Calculated properties

Task: estimate the r²SCAN result for a free-standing 0.76 nm diameter [2-1-10] nanowire of Pt2Al3 [P-3m1] (12 atoms per repeat, as Al7Pt5).
Answer: broken-bond fraction of the ideal bulk-truncated structure (bulk bonds ≤ 3.09 Å) 33 % and fraction of undercoordinated atoms in the ideal bulk-cut structure 83 %

Task: estimate the r²SCAN result for a freestanding nanowire (growth direction [110], diameter 0.42 nm) of Mo [Im-3m] (4 atoms per repeat).
Answer: broken-bond fraction of the ideal bulk-truncated structure (bulk bonds ≤ 3.28 Å) 64 % and fraction of undercoordinated atoms in the ideal bulk-cut structure 100 %